First-principles data

We ran HISS on the H interstitial at SiO2/4H-SiC interfaces on the two polar faces (1.6 Å into the amorphous SiO2 from interface 1, the Si face, (0001), of 4H-SiC against SiO2, bonded to 1 O at charge +1, bonded to 1 Si at charge -1) (remark: one site in one model; the H stays a proton, with its electrons on the stack's own atoms; its depth differs with its charge; the same calculation in HSE06 missed its lab check) and found that its effective U for charge state 0 is -1.59 eV.